Calculated properties

Calculations on Ba2Ag2HfSe5 in C2/m with r2SCAN+rVV10 yield an average second-order on-site IFC of Ag atoms of 46 N/m, an average second-order on-site IFC of Ba atoms of 76 N/m, an average second-order on-site IFC of Hf atoms of 117 N/m and an average second-order on-site IFC of Se atoms of 93 N/m. With r2SCAN meta-GGA, we obtain for orthoenstatite-type magnesium metagermanate an optical permittivity ε_opt of 3.09, an ε_ion of 4.67, a refractive index of 1.76, a birefringence of 0.017, a below-bandgap Fresnel reflectance of 0.075 and an electronic part of the polarisability (αel) of 5.52 Å³ per formula unit. In the lab, MgGeO3 (phase not stated) shows a refractive index of 1.741 (at 589 nm, least principal value). With r2SCAN meta-GGA, we obtain for Y3IrO6 in R-3 an average vibrational frequency of the yttrium atoms of 193 1/cm, an average vibrational frequency of the iridium atoms of 174 1/cm and an average vibrational frequency of the oxygen atoms of 425 1/cm. Calculations on Pd5Cu5B2 in F-43m with r2SCAN meta-GGA yield a dω_max/dP of 5.6 cm-1/GPa, a γi of the highest-frequency mode of 1.86, a min. Grüneisen γ (modes ≥ 50 cm-1) of 1.4 and a bulk modulus (K) of 188 GPa. Calculations on Ba2LaO3 in Immm with r2SCAN meta-GGA yield an atomic volume of 19.6 Å^3/atom. With r2SCAN + SOC, we obtain for holes in barium digermanate (BaGe2O5) in Cmce a Seebeck coefficient at room temperature and a carrier concentration of 1e+18 cm⁻³ of 673 uV/K, a Seebeck coefficient at room temperature and a carrier concentration of 1e+19 cm⁻³ of 475 uV/K, a Seebeck coefficient at room temperature and a carrier concentration of 1e+20 cm⁻³ of 278 uV/K and a Seebeck coefficient at room temperature and a carrier concentration of 1e+21 cm⁻³ of 92 uV/K. Calculations on YAu2 in I4/mmm with r2SCAN meta-GGA yield an Y c-axis RMS displacement at 298 K of 0.080 angstrom, a root-mean-square displacement of yttrium perpendicular to the c axis at 298 K of 0.080 angstrom, an Au c-axis RMS displacement at 298 K of 0.084 angstrom and a root-mean-square displacement of gold perpendicular to the c axis at 298 K of 0.105 angstrom. Calculations on electrons in ZnTa2O6 in Pbcn with r2SCAN + SOC yield a largest ratio of power factor to scattering time at room temperature of 7.3 ×10¹⁰ W/(m K² s), a largest ratio of power factor to scattering time at 600 K of 16 ×10¹⁰ W/(m K² s) and a largest ratio of power factor to scattering time at 900 K of 23 ×10¹⁰ W/(m K² s). Calculations on SmSI in R-3m with r2SCAN+rVV10 yield a mass-specific isochoric heat capacity at 298 K of 0.229 J/(g K). Calculations on SrLaCuS3 in Pnma (temperature: 300 K) with r2SCAN meta-GGA yield a 50% quantile of the κL-weighted phonon frequency distribution of 46 1/cm and a 90% quantile of the κL-weighted phonon frequency distribution of 95 1/cm. Calculations on holes in dmitryivanovite (calcium monoaluminate) with HSE06 + SOC (remark: The holes are so heavy that they may hop rather than move in bands, which the calculation assumes) yield a Seebeck coefficient at 900 K and a carrier concentration of 1e+18 cm⁻³ of 878 uV/K, a Seebeck coefficient at 900 K and a carrier concentration of 1e+19 cm⁻³ of 680 uV/K, a Seebeck coefficient at 900 K and a carrier concentration of 1e+20 cm⁻³ of 482 uV/K and a Seebeck coefficient at 900 K and a carrier concentration of 1e+21 cm⁻³ of 285 uV/K. With r2SCAN meta-GGA, we obtain for PbTaF7 in P2_1/m (remark: without LO-TO splitting) a highest-frequency Γ mode without LO–TO splitting of 656 1/cm. Calculations on double perovskite Ba2CdReO6 with r2SCAN meta-GGA (remark: has imaginary modes) yield a largest imaginary phonon frequency of -426 1/cm. Calculations on ScAlF6 in Fm-3m with r2SCAN meta-GGA (remark: has imaginary modes) yield an optical permittivity ε_opt of 2.00, a refractive index of 1.41, a birefringence of 0.000, a below-bandgap Fresnel reflectance of 0.029, an electronic part of the polarisability (αel) of 6.61 Å³ per formula unit and a highest LO frequency of the IR-active modes of 751 1/cm. With r2SCAN+rVV10, we obtain for Sn2(SO4)3 in R-3 a vibrational contribution to the free energy at 50 K of 92 meV atom⁻¹, a vibrational contribution to the free energy at 100 K of 90 meV atom⁻¹, a vibrational contribution to the free energy at 200 K of 80 meV atom⁻¹, a vibrational contribution to the free energy at 298 K of 64 meV atom⁻¹, a vibrational contribution to the free energy at 600 K of -16 meV atom⁻¹ and a vibrational contribution to the free energy at 1000 K of -174 meV atom⁻¹. Calculations on Fe2TiSi in Fm-3m with r2SCAN meta-GGA yield a slope of Eg(T) at room temperature of -0.19 meV/K, a zero-point renormalisation (ZPR) of Eg of -67 meV, an Eg(300 K) − Eg(static lattice) of -98 meV, a temperature-induced bandgap shift from 0 K to 300 K of -31 meV and an average high-frequency dielectric constant ε∞ of 25.50. With r2SCAN+rVV10, we obtain for AlGeSe in R-3m (temperature: 600 K) a median group velocity of heat-carrying phonons along the direction of highest thermal conductivity of 2.0 km s⁻¹ and a median phonon lifetime (heat-carrying modes, κ_max direction) of 20 ps. With r2SCAN+rVV10, we obtain for Cs2Mn3Te4 in Ibam (at 300 K) a frequency ω at which the normalized cumulative κL of 100 nm grains reaches 50% of 34 1/cm and a frequency ω at which the normalized cumulative κL of 100 nm grains reaches 90% of 73 1/cm. Calculations on C12H6N4O2Zn in Pc with r2SCAN+rVV10 and r2SCAN yield an αh of 1.86, a stabilisation energy of the hole polaron of 74 meV and a ⟨ħω_LO⟩ of 39 meV. Calculations on OsAl2 in I4/mmm (at 600 K) with r2SCAN meta-GGA yield a lattice thermal conductivity (kL) of 11 W/m·K, a lattice thermal conductivity without isotope scattering of 11 W/m·K, a lattice thermal conductivity at a grain size of 100 nm of 7.5 W/m·K, a thermal diffusivity α (lattice only) of 3.8 mm²/s, an isochoric heat capacity per unit volume of 2.88 MJ/(m³ K) and an anharmonic phonon line width in % of frequency (heat-capacity-weighted average) of 1.7. With r2SCAN + SOC, we obtain for electrons in Ba3Zn3(TeO6)(PO4)2 in P321 a Seebeck coefficient at 600 K and a carrier concentration of 1e+18 cm⁻³ of -501 uV/K, a Seebeck coefficient at 600 K and a carrier concentration of 1e+19 cm⁻³ of -306 uV/K and a Seebeck coefficient at 600 K and a carrier concentration of 1e+20 cm⁻³ of -130 uV/K. With HSE06 + SOC, we obtain for electrons in ZnBe2S3 in Fdd2 a Seebeck coefficient at 900 K and a carrier concentration of 1e+18 cm⁻³ of -606 uV/K, a Seebeck coefficient at 900 K and a carrier concentration of 1e+19 cm⁻³ of -410 uV/K, a Seebeck coefficient at 900 K and a carrier concentration of 1e+20 cm⁻³ of -228 uV/K and a Seebeck coefficient at 900 K and a carrier concentration of 1e+21 cm⁻³ of -79 uV/K. With r2SCAN meta-GGA, we obtain for MgInAlS4 in I-4 a S c-axis RMS displacement at 298 K of 0.115 angstrom and a root-mean-square displacement of sulfur perpendicular to the c axis at 298 K of 0.111 angstrom. Calculations on Ba3GeO in Imma with r2SCAN+rVV10 yield a dω_max/dP of 11.7 cm-1/GPa, a γi of the highest-frequency mode of 1.59, a min. Grüneisen γ (modes ≥ 50 cm-1) of -0.1 and a bulk modulus (K) of 43 GPa.